Ti6Al3C2N (space group Cm), +2.4% biaxial strain in the (010) plane; DFT (PBEsol); density of states within about 0.4 eV of the Fermi level: 0.468 states/eV per atom; energy relative to the unstrained cell: 15.39 meV/atom; mean in-plane stress, positive in tension: 7.391 GPa
GePbSi2C3Sn (space group Cm, #8); PBEsol+D3(BJ); density of states within about 0.4 eV of the Fermi level: 0.101 states/eV per atom